the second transition state in the aqueous cleavage of the B-N bond of B(NH2)(OH)-NHB(NH2)2 (a cluster model of boron nitride) by F⁻ (3 further explicit waters, etchant at 1 mol/L, associative path; at this point: H transfer) was studied in B3LYP-D4/C-PCM, where its B-N distance (bond to the leaving group) equals 1.575 Å and its magnitude of the imaginary frequency equals 1086 cm-1.
Within ωB97X-D3(BJ), the reactant complex of the gas-phase ligand exchange SiH3N(CH3)2 + BH3 → SiH4 + BH2N(CH3)2 (singlet) is found to have a B-N distance (bond that the reaction forms) of 1.65 Å and a B-N Mayer bond order (bond that the reaction forms) of 0.70.